First-principles data

Task: estimate the DFT (LDA) result for Nb₃Mo₃CuAl in R3.
Answer: volume per atom 15.4 Å^3/atom

Task: estimate the DFT (r2SCAN) result for Pd₅Mn in Cmmm.
Answer: calculated density 10.92 g/cm3, mean distance to the closest neighbouring atom 2.744 Å, lattice parameter along the a axis 3.892 Å, b lattice parameter 11.76 Å, lattice parameter c 3.904 Å and ⟨d⟩ from the Mn site to its 12 NNs 2.751 Å

Q: What does HSE12s give for ZrS in P4/nmm (+1.6% biaxial strain in the (110) plane) (remark: doubtful)?
A: The average electron speed at the Fermi level is 4.918 10⁵ m/s.

Task: estimate the DFT (PBEsol) result for In₃Ga₂Al₂Sb₇ in I-4m2.
Answer: elastic stiffness coefficient c44 31.88 GPa, Poisson's ratio (Hill) 0.277, Vickers hardness (empirical model) 3.775 GPa, polycrystalline longitudinal elastic wave velocity vl 3.918 km/s, transverse elastic wave velocity in the polycrystal 2.176 km/s and Debye characteristic temperature from elastic data 229.1 K

Task: estimate the mBJ result for Mg₄HgZnO₆ in P-3m1.
Answer: calculated band gap Eg 2.00 eV

Q: What does optB88-vdW give for ordered W₀.₂₅Mo₀.₇₅Te₂ in Imm2 (+3% biaxial strain parallel to (010))?
A: The calculated direct band gap is 0.754 eV.

Q: What does DFT (LDA) give for Ni5SbTe2 in I4/mmm?
A: The average DOS within approximately ±0.2 eV of the Fermi level is 0.702 states/eV per atom.

Task: estimate the DFT (r2SCAN) result for ilmenite-type CaSnO₃ (-1% biaxial strain parallel to (0001)).
Answer: static k value 9.9
When unstrained CaSnO3 (perovskite, Pnma) is measured, the static permittivity is 14 (ceramic, 293 K, at 1 MHz).

Q: What does hybrid DFT (HSE06) give for Al₂CTe in P-4m2?
A: The calculated band gap Eg is 0.00 eV.

Q: What does hybrid DFT (HSE06) give for Y₂Se₃ in C2/c?
A: The calculated band gap Eg is 2.16 eV.

Q: What does GFN1-xTB (tight binding) give for anti-CdI2-type Ti2O in P-3m1 (+2% uniaxial strain along [1-100])?
A: The lowest zone-center optical phonon frequency (negative if imaginary) is 155.5 1/cm.

Q: What does DFT (r2SCAN) give for In2Al5Sb4As3 in R3m?
A: The calculated direct band gap is 0.730 eV.